Q: What does DFT-PBE give for boron incorporated on the silicon sublattice (B_Si) in Ge2Si in P2_1/m (1 in every 8 substituted) (remark: doubtful)?
A: The energy of substitution is 0.76 eV.

Q: What does PET-OMat-S (machine-learned potential) give for lead incorporated on the magnesium sublattice (Pb_Mg) (site 2 of 3) in MgSi in P-1 (1 in every 18 substituted)?
A: The energy of substitution is 1.01 eV.

Q: What does PET-MAD-S 1.6 (machine-learned potential) give for potassium incorporated on the cesium sublattice (K_Cs) in CsAgF3 in I4/mcm (1 in every 6 substituted) (remark: doubtful)?
A: The energy of substitution is 0.21 eV.

Task: estimate the DFT-r2SCAN result for bromine incorporated on the sulfur sublattice (Br_S) (site 1 of 3) in SnGeS3Se in P1 (1 in every 18 substituted).
Answer: energy of substitution 0.52 eV

Task: estimate the DFT-PBE result for indium incorporated on the rhenium sublattice (In_Re) in PbRe2O6 in R-3m (1 in every 6 substituted) (remark: doubtful).
Answer: energy of substitution 0.00 eV

Q: What does DFT-PBE give for Al substituting for In in hcp In in P63/mmc (1 in 36)?
A: The energy of substitution is 0.52 eV.

Task: estimate the DFT-PBE result for nitrogen incorporated on the carbon sublattice (N_C) (site 4 of 4) in ZrTa6C7 in C2/m (1 in every 21 substituted).
Answer: energy of substitution -1.19 eV

Q: What does DFT-PBE give for Sb substituting for Si (site 3 of 5) in Si5C2Ge3 in Cm (1 in 15)?
A: The energy of substitution is 1.36 eV.

Q: What does MACE-MPA-0 (machine-learned potential) give for As substituting for C (site 1 of 6) in TaSiC2 in P3m1 (1 in 24)?
A: The energy of substitution is 1.38 eV.

Q: What does DFT-r2SCAN give for S substituting for Se (site 3 of 3) in Cd2SeTe in P3m1 (1 in 9)?
A: The energy of substitution is 0.04 eV.

Task: estimate the PET-MAD-S 1.6 (machine-learned potential) result for zirconium incorporated on the lanthanum sublattice (Zr_La) in LaB6 in Pm-3m (1 in every 4 substituted).
Answer: energy of substitution 3.02 eV

Q: What does DFT-PBEsol give for indium incorporated on the germanium sublattice (In_Ge) (next to 3 S and 3 Se) in Ge3SSeTe in P3m1 (1 in every 12 substituted)?
A: The energy of substitution is -0.13 eV.

Q: What does DFT-PBEsol give for Nb substituting for Zr in ZrNi4Zn in F-43m (1 in 4)?
A: The energy of substitution is 1.20 eV.

Q: What does DFT-r2SCAN give for phosphorus incorporated on the carbon sublattice (P_C) (site 2 of 3) in Ti8C5 in R-3m (1 in every 10 substituted)?
A: The energy of substitution is 0.35 eV.

Task: estimate the MACE-MPA-0 (machine-learned potential) result for Si substituting for P in chalcopyrite NaPN2 in I-42d (1 in 8).
Answer: energy of substitution -1.33 eV

Q: What does PET-OMat-S (machine-learned potential) give for arsenic incorporated on the carbon sublattice (As_C) (site 6 of 6) in ZrSiC2 in P3m1 (1 in every 18 substituted)?
A: The energy of substitution is -1.27 eV.

Q: What does PET-OMat-S (machine-learned potential) give for sulfur incorporated on the chlorine sublattice (S_Cl) in ZrCl3 in P6_3/mcm (1 in every 18 substituted) (remark: doubtful: it includes the strain energy of another functional's geometry)?
A: The energy of substitution is 0.66 eV.

Task: estimate the DFT-PBEsol result for boron incorporated on the tin sublattice (B_Sn) in MgSnSb2 in R3m (1 in every 7 substituted).
Answer: energy of substitution 1.96 eV

Q: What does SevenNet-0 (machine-learned potential) give for magnesium incorporated on the titanium sublattice (Mg_Ti) in TiCrB4 in P6/mmm (1 in every 4 substituted)?
A: The energy of substitution is 2.35 eV.

Q: What does PBE+D3(BJ) give for oxygen incorporated on the nitrogen sublattice (O_N) (site 3 of 4) in alpha-Si3N4 (1 in every 16 substituted) (remark: doubtful: it includes the strain energy of another functional's geometry)?
A: The energy of substitution is 0.95 eV.

Q: What does DFT-PBEsol give for arsenic incorporated on the tellurium sublattice (As_Te) in PbCdSeTe in R3m (ε_biaxial = +3%, strain plane (0001) in the ordered-cell basis, doping level 1/7)?
A: The energy of substitution is 1.12 eV.

Q: What does DFT-PBE give for mercury incorporated on the iridium sublattice (Hg_Ir) in A15 Ti3Ir in Pm-3n (1 in every 8 substituted)?
A: The energy of substitution is 1.66 eV.

Task: estimate the DFT-PBEsol result for I substituting for Se in HgZnSSe in Pmm2 (1 in 8).
Answer: energy of substitution 0.67 eV

Q: What does PBE+D3(BJ) give for zinc incorporated on the gallium sublattice (Zn_Ga) (site 2 of 4) in Ga4Se3S in P3m1 (1 in every 16 substituted) (remark: doubtful)?
A: The energy of substitution is 0.57 eV.

Task: estimate the PET-OMat-S (machine-learned potential) result for Ge substituting for P in Al2AsP in P-4m2 (1 in 8).
Answer: energy of substitution 2.02 eV

Q: What does SevenNet-0 (machine-learned potential) give for O substituting for N (site 4 of 4) in Ga2AlN2P in P3m1 (1 in 12) (remark: doubtful: it relaxed to a cell whose proportions differ from the given one's by over 8%)?
A: The energy of substitution is -1.80 eV.

Task: estimate the DFT-PBE result for magnesium incorporated on the silicon sublattice (Mg_Si) (site 9 of 11) in GeSi11 in P3m1 (1 in every 44 substituted) (remark: doubtful).
Answer: energy of substitution 1.84 eV

Q: What does DFT-PBEsol give for mercury incorporated on the copper sublattice (Hg_Cu) in Cu2ZnSnSe4 in I-42m (1 in every 8 substituted)?
A: The energy of substitution is 0.51 eV.

Task: estimate the DFT-PBE result for selenium incorporated on the chlorine sublattice (Se_Cl) in RbCl in R-3m ((111)-oriented, in-plane biaxial strain of +1%, 1 of 16 sites doped).
Answer: energy of substitution 3.30 eV

Task: estimate the SevenNet-l3i5 (machine-learned potential) result for cadmium incorporated on the manganese sublattice (Cd_Mn) in MnS in R-3m (1 in every 14 substituted).
Answer: energy of substitution 0.47 eV

Task: estimate the DFT-PBEsol result for cadmium incorporated on the silver sublattice (Cd_Ag) in Ta6AuAg in Pm-3 (1 in every 4 substituted).
Answer: energy of substitution 0.16 eV

Task: estimate the PET-OMAD-S (machine-learned potential) result for tin incorporated on the tantalum sublattice (Sn_Ta) in TiTaSi4 in C2 (1 in every 5 substituted).
Answer: energy of substitution 4.39 eV